Simulation summary

When Te8Se in C2 (temperature: 300, bands: hse06, doping: 18) is calculated with Boltzmann transport at a constant relaxation time (r2SCAN's bands fitted to HSE06's, without spin-orbit coupling), the p-type Seebeck coefficient S at 10¹⁸ cm⁻³ and 300 K (CRTA) is 571 uV/K, the p-type conductivity effective mass (10¹⁸ cm⁻³, 300 K) is 0.3 m_e, the N_v*K* (p = 10¹⁸ cm⁻³, T = 300 K) is 15, the maximum p-type power factor at room temperature (τ = 10 fs) is 35.5 μW/(cm K²), the p-type PF_max (best axis, 300 K, τ = 10 fs) is 54.6 μW/(cm K²) and the peak σS² along the most favourable axis relative to σS² along the least favourable axis at equal p-type doping (300 K) is 2.3.